Calculated properties

Task: estimate the r2SCAN result for Cu$_{2}$CdSiTeS$_{3}$ (Cm).
Answer: mean on site force constant (Cu) 56 N/m, mean on site force constant (Cd) 83 N/m, mean on site force constant (Si) 246 N/m, mean on site force constant (Te) 150 N/m and mean on site force constant (S) 151 N/m

Q: What does r2SCAN give for GaAlS$_{3}$ (Cc)?
A: The mean on site force constant (Ga) is 186 N/m, the mean on site force constant (Al) is 204 N/m and the mean on site force constant (S) is 159 N/m.

Q: What does r2SCAN give for PdTiO$_{4}$ (Cmmm)?
A: The mean on site force constant (Pd) is 594 N/m, the mean on site force constant (Ti) is 236 N/m and the mean on site force constant (O) is 234 N/m.

Q: What does r²SCAN+rVV10 give for Er$_{2}$MgSe$_{4}$ (Fd$\bar{3}$m)?
A: The mean on site force constant (Er) is 132 N/m, the mean on site force constant (Mg) is 82 N/m and the mean on site force constant (Se) is 105 N/m.